Within HSE06 hybrid DFT, rhombohedral SF$_7$B (No. 146) is found to have a calculated min. direct gap of 7.59 eV.
cubic ZrFeTe (No. 216) was studied in HSE06 hybrid DFT, where its calculated min. direct gap equals 2.54 eV and its calculated fundamental gap including spin–orbit effects equals 1.77 eV.
orthorhombic GaCsOF$_2$ (No. 57) was studied in HSE06 hybrid DFT, where its calculated min. direct gap equals 5.49 eV, its calculated fundamental gap including spin–orbit effects equals 5.49 eV, its density equals 4.15 g/cm^3 and its decomposition energy (negative if stable) equals 60 meV atom⁻¹.
Within HSE06 hybrid DFT, hexagonal IrBO$_3$ (No. 182) is found to have a calculated min. direct gap of 3.25 eV, a calculated fundamental gap including spin–orbit effects of 2.97 eV, a density of 9.02 g/cm^3 and a decomposition energy (negative if stable) of 122 meV atom⁻¹.
monoclinic Al$_2$K$_8$O$_7$ (No. 14) was studied in HSE06 hybrid DFT, where its calculated min. direct gap equals 3.78 eV.
Within PBE0, monoclinic MgSi$_4$C$_3$N$_{10}$ (No. 3) is found to have a calculated min. direct gap of 6.32 eV, a density of 2.16 g/cm^3 and a decomposition energy (negative if stable) of 101 meV atom⁻¹.
Within HSE06 hybrid DFT, Sn2TeS3Cl2 (P1) is found to have a calculated min. direct gap of 0.35 eV.
Within HSE06 hybrid DFT, 2H-TaLiSe$_2$ is found to have a calculated min. direct gap of 1.88 eV, a density of 8.08 g/cm^3 and a decomposition energy (negative if stable) of -20 meV atom⁻¹.
Within HSE06+D3, trigonal W$_2$Sn$_5$S$_{13}$ (No. 149) is found to have a calculated min. direct gap of 0.66 eV, a density of 5.26 g/cm^3 and a decomposition energy (negative if stable) of 57 meV atom⁻¹.
trigonal Sr$_2$Al$_2$TiGeO$_{12}$B$_2$ (No. 147) was studied in r2SCAN meta-GGA, where its calculated min. direct gap equals 3.20 eV.
Within HSE06 hybrid DFT, Cs4Si4Te3Se7 (P213) is found to have a calculated min. direct gap of 2.65 eV.
Within HSE06 hybrid DFT, β-Sr2SiO4 (P21/c) is found to have a calculated min. direct gap of 6.38 eV.
Within HSE06 hybrid DFT, Lu2ZrS5 (C2/m) is found to have a calculated min. direct gap of 2.48 eV.
monoclinic AuPdZn$_2$O$_4$ (No. 10) was studied in HSE06 hybrid DFT, where its calculated min. direct gap equals 2.00 eV, its density equals 8.03 g/cm^3 and its decomposition energy (negative if stable) equals 93 meV atom⁻¹.
Within HSE06 hybrid DFT, B2SbP (I-42d) is found to have a calculated min. direct gap of 1.60 eV.
Within HSE06+D3, Pd3P4S2 (P21/c) is found to have a calculated min. direct gap of 1.69 eV, a density of 5.57 g/cm^3 and a decomposition energy (negative if stable) of 11 meV atom⁻¹.